Calculated properties

At the r2SCAN+rVV10 level, the reaction Al(acac)2* + F* → Al vacancy + AlF(acac)2(g) at a top Al atom (originally bonded to 6 F) on 6-coordinate surface site on α-AlF3(01-12) (in-plane supercell area: 1.92 nm2) (remark: not checked against measurements; a state may be metastable) shows an energy cost of releasing the etch product from the surface into the gas phase of 5.99 eV. According to r2SCAN+rVV10, the reaction Zr(tfac)4* → Zr(tfac)4(g) (tfac = trifluoroacetylacetonate) at the added Zr atom (originally bonded to 6 F) on β-ZrF4(100) with one extra ZrF4 unit (in-plane supercell area: 1.54 nm2) (remark: not checked against measurements; a state may be metastable; crowded by its periodic images) has an energy cost of releasing the etch product from the surface into the gas phase of 2.18 eV. At the ωB97M-V//r2SCAN+rVV10 level, the reaction Hf(N2H4)* + 4 F* → Hf vacancy + HfF4(N2H4)(g) at a top Hf atom (originally bonded to 6 F; already out on the surface, 6.3 Å from its lattice site) on fluorinated m-HfO2(-111) with 18.3 F/nm² (for a reconstructed variant of the surface, lateral cell area 1.31 nm²) (remark: not checked against measurements; the surface has many rebuilt forms, and lower ones may exist; the surface is metastable, as it has a lower form) shows an energy cost of releasing the etch product from the surface into the gas phase of 3.08 eV. At the RPBE//r2SCAN+rVV10 level, the reaction Mg(dmae)2* + 2 H* (on O) → Mg vacancy holding 2 H + Mg(dmae)2(g) (dmae = 2-dimethylaminoethoxide) at a top Mg atom (originally bonded to 5 O) on clean MgO(100) (in-plane supercell area: 1.41 nm2) (remark: not checked against measurements; a state may be metastable; crowded by its periodic images) shows an energy cost of releasing the etch product from the surface into the gas phase of 0.81 eV. At the r2SCAN+rVV10 level, the reaction Cu(CO)* + Br* → Cu vacancy + CuBr(CO)(g) at a top Cu atom (originally bonded to 3 Br) on (110) CuBr (in-plane supercell area: 1.78 nm2) (remark: not checked against measurements; the whole slab distorted, so it may not be the real surface) shows an energy cost of releasing the etch product from the surface into the gas phase of 1.70 eV. According to rev-vdW-DF2//r2SCAN+rVV10, the reaction Zr(NMe2)3* + F* → Zr vacancy + ZrF(NMe2)3(g) at a top Zr atom (originally bonded to 6 F) on beta-ZrF4 (-111) (in-plane supercell area: 1.80 nm2) (remark: not checked against measurements; a state may be metastable) has an energy cost of releasing the etch product from the surface into the gas phase of 2.14 eV. According to HSE06-D3(BJ)//r2SCAN+rVV10, the reaction Al(OiPr)2* + F* → Al vacancy + AlF(OiPr)2(g) at a top Al atom (originally bonded to 3 F and 3 O) on fluorinated alpha-Al2O3(0001), 10.2 F/nm² (for a reconstructed variant of the surface, lateral cell area 1.37 nm²) (remark: not checked against measurements; the surface has many rebuilt forms, and lower ones may exist) has an energy cost of releasing the etch product from the surface into the gas phase of 6.79 eV. At the rev-vdW-DF2//r2SCAN+rVV10 level, the reaction CaCl2(NH3)* + 2 H* (on O) → Ca vacancy holding 2 H + CaCl2(NH3)(g) at a top Ca atom (originally bonded to 5 O) on bare CaO(100) (1.37 nm² cell) (remark: not checked against measurements; a state may be metastable) shows an energy cost of releasing the etch product from the surface into the gas phase of 3.29 eV. At the r2SCAN+rVV10 level, the reaction Co(PEt3)2* + 2 Cl* → CoCl2(PEt3)2(g) at the added Co atom (originally bonded to 4 Cl) on CoCl2(10-14) with one added CoCl2 unit (in-plane supercell area: 1.49 nm2) (remark: not checked against measurements; another spin state is close in energy) shows an energy cost of releasing the etch product from the surface into the gas phase of 1.92 eV. At the RPBE//r2SCAN+rVV10 level, the reaction Sr(PMe3)* + 2 F* → Sr vacancy + SrF2(PMe3)(g) at a top Sr atom (originally bonded to 7 F) on (111) SrF2 (in-plane supercell area: 1.29 nm2) (remark: not checked against measurements) shows an energy cost of releasing the etch product from the surface into the gas phase of 4.56 eV. According to HSE06-D3(BJ)//r2SCAN+rVV10, the reaction La(tfac)2* + F* → La vacancy + LaF(tfac)2(g) (tfac = trifluoroacetylacetonate) at a top La atom (originally bonded to 9 F) on (0001) LaF3 (in-plane supercell area: 1.33 nm2) (remark: not checked against measurements; a state may be metastable) has an energy cost of releasing the etch product from the surface into the gas phase of 5.39 eV. According to RPBE//r2SCAN+rVV10, the reaction Ni(C2H5)* + F* → Ni vacancy + NiF(C2H5)(g) at a top Ni atom (originally bonded to 5 F) on (110) NiF2 (in-plane supercell area: 1.20 nm2) (remark: not checked against measurements; another spin state is close in energy) has an energy cost of releasing the etch product from the surface into the gas phase of 1.62 eV. According to rev-vdW-DF2//r2SCAN+rVV10, the reaction Sn(NH2)2* + 2 F* → Sn vacancy + SnF2(NH2)2(g) at a top Sn atom (originally bonded to 5 O and 1 F) on rutile SnO2(110) fluorinated to a coverage of 9.3 F atoms/nm² (in-plane supercell area: 1.29 nm2) (remark: not checked against measurements; a state may be metastable; sensitive to the slab's thickness) has an energy cost of releasing the etch product from the surface into the gas phase of 3.00 eV. At the ωB97M-V//r2SCAN+rVV10 level, the reaction La(N2H4)* + 3 Cl* → La vacancy + LaCl3(N2H4)(g) at a top La atom (originally bonded to 8 Cl) on LaCl3(10-10) (1.96 nm² cell) (remark: not checked against measurements) shows an energy cost of releasing the etch product from the surface into the gas phase of 5.39 eV. According to RPBE//r2SCAN+rVV10, the reaction Sc(CF3COO)3* + 3 H* (on O) → Sc vacancy holding 3 H + Sc(CF3COO)3(g) at a top Sc atom (originally bonded to 5 O) on bare bixbyite-type Sc2O3(111) (in-plane supercell area: 1.67 nm2) (remark: not checked against measurements; a state may be metastable) has an energy cost of releasing the etch product from the surface into the gas phase of 2.17 eV. At the ωB97M-V//r2SCAN+rVV10 level, the reaction Sc(PEt3)* + 3 F* → Sc vacancy + ScF3(PEt3)(g) at a top Sc atom (originally bonded to 5 F) on fivefold-coordinated site on ScF3(100) (in-plane supercell area: 1.62 nm2) (remark: not checked against measurements; includes a rearrangement of the surface; the vacancy's form may be peculiar to r2SCAN+rVV10) shows an energy cost of releasing the etch product from the surface into the gas phase of 5.86 eV.